Q: What does r2SCAN give for an O atom (bonded to 1 Ga and 2 Zn; 3.00 Å from the defect) at an O vacancy with one H 4.0 Å away (charge -1; as H on metal; the missing O was bonded to 2 In and 2 Zn; the metals nearest to the vacant site are In at 1.3 Å, In at 1.7 Å, In at 2.8 Å, Zn at 3.8 Å and Ga at 3.8 Å) in amorphous In-Ga-Zn-O (In:Ga:Zn = 3:1:2) (remark: not checked against measurements; a learned potential made the glass; metals trap two of the electrons, and in HSE06 such forms are almost never as stable as charge +1; without the cell's charged background, about 0.2 eV higher per unit of positive charge; with the core hole its sign may differ)?
A: The initial-state O 1s binding-energy shift (relative to its element's mean in the defect-free film) is -0.06 eV and the initial-state O 1s binding-energy shift (relative to the same atom without the defect) is -0.40 eV.

Task: estimate the r2SCAN result for an O atom (neighbours Ga at 1.85 Å (which has 5 O), In at 2.17 Å (6 O), In at 2.23 Å (7 O), Zn at 2.46 Å (5 O); 2.44 Å from the defect) at interstitial H (charge -1; as H on metal; nearest metals Zn at 1.6 Å, In at 1.9 Å, Ga at 2.8 Å, In at 2.9 Å and Ga at 3.0 Å) in amorphous In-Ga-Zn-O (In:Ga:Zn = 4:1:1) (remark: not checked against measurements; a learned potential made the glass; usually not the lowest form at this charge; includes a lasting rearrangement of the glass; without the cell's charged background, about 0.2 eV higher per unit of positive charge; with the core hole its sign may differ).
Answer: initial-state O 1s binding-energy shift (relative to its element's mean in the defect-free film) -0.90 eV and initial-state O 1s binding-energy shift (relative to the same atom without the defect) -0.56 eV

Q: What does r2SCAN give for an O atom (bonded to 3 Ga; 3.57 Å from the defect) at interstitial H (charge -1; as a hydroxyl; nearest metals Ga at 2.3 Å, Zn at 2.4 Å, Ga at 2.6 Å, Ga at 3.1 Å and Zn at 3.2 Å) in amorphous Ga-Zn mixed oxide with a molar Ga-to-Zn ratio of 5:1 (remark: not checked against measurements; a learned potential made the glass; metals trap two of the electrons; without the cell's charged background, about 0.2 eV higher per unit of positive charge; with the core hole its sign may differ)?
A: The initial-state O 1s binding-energy shift (relative to its element's mean in the defect-free film) is 0.78 eV and the initial-state O 1s binding-energy shift (relative to the same atom without the defect) is -0.03 eV.

Q: What does r2SCAN give for interstitial H (charge +1) in amorphous In-Ga-Zn oxide (In:Ga:Zn = 10:1:1) (remark: not checked against measurements; a learned potential made the glass; without the cell's charged background, about 0.2 eV higher per unit of positive charge; with the core hole its sign may differ; some sites aren't minima in HSE06; some sites include a lasting rearrangement of the glass)?
A: The initial-state O 1s binding-energy shift (averaged over the O other than a hydroxyl's within 4 Å of the defect, relative to the same atoms without it, mean over 28 sites) is 0.07 eV, the initial-state O 1s binding-energy shift (averaged over the O other than a hydroxyl's within 4 Å of the defect, relative to the same atoms without it, lowest of 28 sites) is -0.12 eV and the initial-state O 1s binding-energy shift (averaged over the O other than a hydroxyl's within 4 Å of the defect, relative to the same atoms without it, highest of 28 sites) is 0.19 eV.